Calculated properties

Within GW (G₀W₀@r²SCAN), Nb substituting for Si (site 2 of 4) in SiO2 [P1] (25% Nb) is found to have a calculated gap between filled and empty levels of 4.098 eV.

Sn3HfS2Se6 [Pm, #6] was studied in r²SCAN+rVV10, where its calculated gap between filled and empty levels equals 0.000 eV.

Zn(Ga) (site 2 of 5) in Ga5In3N4As4 [P3m1, #156] (20% Zn) was studied in LDA, where its calculated gap between filled and empty levels equals 0.000 eV.

Si(S) in α-GeS (6.25% Si) was studied in HISS, where its calculated gap between filled and empty levels equals 0.744 eV.

Vac(Sb)[0] (next to 4 Al) in Al4GaP2Sb3 [Imm2, #44] (30-atom cell) was studied in HSE06, where its calculated gap between filled and empty levels equals 0.460 eV, its net spin moment of the cell equals 1 μB and its largest spin moment on one atom equals 0.196 μB.

Within r²SCAN, Ni(Cu) in SnCuSb [F-43m, #216] (1 in 8) is found to have a calculated gap between filled and empty levels of 0.000 eV.

Within HSE06, Ge(Al) (next to 3 P and 1 Sb) in Al2Ga2P3Sb [P3m1, #156] (12.5% Ge) is found to have a calculated gap between filled and empty levels of 0.000 eV.

Pb(Te)[0] (site 2 of 3) in Pb7SeTe6 [I4/mmm, #139] (28-atom cell) was studied in HSE06, where its calculated gap between filled and empty levels equals 0.000 eV.

Pb(In) (site 3 of 3) in ordered In0.75Ga0.25Se [Cm, #8] (1 in 12) was studied in LDA, where its calculated gap between filled and empty levels equals 0.000 eV.

S(Se) (3-fold site) in ZrIn2Se3 [P21/m, #11] (1 in 12) was studied in optB88-vdW, where its calculated gap between filled and empty levels equals 0.120 eV.

Within RS-DDH, AgNaF4 [Fmmm, #69] is found to have a calculated gap between filled and empty levels of 4.974 eV.

Within LDA, Ga(In) in CuAu-ordered InCuS2 (1 in 8) is found to have a calculated gap between filled and empty levels of 0.000 eV.

LaP5 [P21/m] was studied in optB88-vdW (remark: doubtful: the result may owe much to the strain of another method's geometry), where its calculated gap between filled and empty levels equals 0.000 eV.

Within DD-r²SCANH, Cr(Ta) in M'-TaGdO4 (1 in 4) is found to have a calculated gap between filled and empty levels of 2.887 eV, a net spin moment of the cell of 29 μB and a largest spin moment on one atom of 6.961 μB.

Within HSE06, a neutral Fe vacancy in FePSe [P21/c] (48-atom cell) (remark: doubtful: the cells may differ in a second way, such as a distortion that only some of them made, so their differences needn't come from the stated change) is found to have a calculated gap between filled and empty levels of 0.789 eV.

Se(S) (site 1 of 3) in Ge2Sb4S3Te5 [Cm, #8] (1 in 9) was studied in optPBE-vdW, where its calculated gap between filled and empty levels equals 0.000 eV.

Within HSE06, Ag(Cd) in CdGeN2 [I-42d, #122] (6.25% Ag) is found to have a calculated gap between filled and empty levels of 1.200 eV, a net spin moment of the cell of 1 μB and a largest spin moment on one atom of 0.314 μB.

Within DD-PBE0, Ag substituting for Sr in SrV2O6 [C2/m] (1 in 6) is found to have a calculated gap between filled and empty levels of 2.266 eV, a net spin moment of the cell of 1 μB and a largest spin moment on one atom of 0.501 μB.

Vac(Sn)[0] (next to 1 Ge, 2 Si and 1 Sn) in ordered Sn0.3125Ge0.25Si0.4375 [Pm, #6] (32-atom cell) was studied in r²SCAN, where its calculated gap between filled and empty levels equals 0.000 eV.

Within LDA, Hg2STe [I-42d] is found to have a calculated gap between filled and empty levels of 0.000 eV.

Vac(O)[0] (site 6 of 9) in Ti3Pb2SrO9 [Pm, #6] (30-atom cell) was studied in evGW0@r²SCAN, where its calculated gap between filled and empty levels equals 2.300 eV.

Within GGA-PBEsol, Zn(Te)[0] (site 4 of 5) in ordered Cd0.4Zn0.6Te [R3m, #160] (40-atom cell) is found to have a calculated gap between filled and empty levels of 0.000 eV.

Sb(Se) (site 2 of 4) in CrMo2S2Se4 [P3m1, #156] (1 in 16) was studied in r²SCAN+rVV10 (remark: doubtful: the moment doesn't fit the electron count, so bands are partly filled on this k-mesh), where its calculated gap between filled and empty levels equals 0.000 eV.

A neutral As vacancy (site 1 of 5) in GaAl6P2As5 [R3m] (42-atom cell) was studied in r²SCANh, where its calculated gap between filled and empty levels equals 0.000 eV.